Q: What does r²SCAN give for tetragonal Rh8W in I4/mmm, No. 139?
A: The total magnetic moment per atom is 0.00 Bohr magnetons per atom.

Task: estimate the r²SCAN+rVV10 result for orthorhombic GaSiAs in Imm2, No. 44.
Answer: total magnetic moment per atom 0.00 Bohr magnetons per atom